DFT results

interstitial O near the interface of SiO2 on Si0.75Ge0.25(110) strained to Si, 0.3 Å into the amorphous SiO2 from interface 1, bonded to 2 Si at charge 0 by hybrid DFT (HSE06) (remark: one site in one model; shallow levels aren't counted; the defect moves or rebonds away from this site) → stable charge across the gap of Si0.75Ge0.25 0.00 e
O vacancy near the HfO2/SiO2/Si0.75Ge0.25(001) interface (Si0.75Ge0.25 strained to Si), in amorphous SiO2, 2.5 Å from interface 1, where the upper (001) face of Si0.75Ge0.25 meets SiO2, with 2 bonds to Si by hybrid DFT (HSE06) (remark: one site in one model; shallow levels aren't counted) → stable charge across the gap of Si0.75Ge0.25 0.00 e